DFT results

| Compound | Case | Theory | Remark | Result |
|---|---|---|---|---|
| clean Cu(111) surface | inhibitor layer of benzaldehyde (bound by benzaldehyde → C7H5O* + ½ H2), 1.48 nm² cell | RPBE//r²SCAN+rVV10 | r2SCAN+rVV10 missed its lab check on layers' densities and losses; this layer may not form | ΔE$_{rxn}$ per added molecule, 0 → 0.7 nm⁻² 1.42 eV; ΔE$_{rxn}$ per added molecule, 0.7 → 1.3 nm⁻² 1.58 eV; ΔE$_{rxn}$ per added molecule, 1.3 → 2 nm⁻² 1.03 eV; ΔE$_{rxn}$ per added molecule, 2 → 2.7 nm⁻² 0.95 eV; ΔE$_{rxn}$ per added molecule, 2.7 → 3.4 nm⁻² 1.44 eV; ΔE$_{rxn}$ per added molecule, 3.4 → 4 nm⁻² 1.00 eV |
| bare α-Al2O3(0001) | ordered monolayer of the alcohol C10H5F17O (R-OH → RO* + H*, R = 1H,1H,2H,2H-perfluorodecyl, H* on a surface anion) | rev-vdW-DF2 | not checked against measurements; a small difference, which magnifies errors | energy change per molecule added on taking the packing density from 2.56 to 3.41 per nm² (negative if energy is released) -2.0 eV |
| bare monoclinic HfO2(-111) | ordered monolayer of the alcohol C10H5F17O (R-OH → RO* + H*, R = 1H,1H,2H,2H-perfluorodecyl, H* on a surface anion) | BEEF-vdW on rev-vdW-DF2 geometries | not checked against measurements; a small difference, which magnifies errors; at one density or more, protons moved, so the layer isn't quite the equation's product | energy change per molecule added on taking the packing density from 2.29 to 3.44 per nm² (negative if energy is released) -1.7 eV |
| methylated amorphous SiO2 (a model of SiOCH), with 2.8 Si-CH3 and 1.4 OH per nm² | inhibitor layer of butylamine (bound by BuNH2 + OH* → C4H10N* + H2O), 1.45 nm² cell | optB88-vdW//r²SCAN+rVV10 | r2SCAN+rVV10 missed its lab check on layers' densities and losses; another form might fill its gaps; one patch of a glass that a learned potential made; the slab may have a lower form; this layer may not form | ΔE$_{rxn}$ per added molecule, 0 → 0.7 nm⁻² -0.10 eV; ΔE$_{rxn}$ per added molecule, 0.7 → 1.4 nm⁻² 1.11 eV |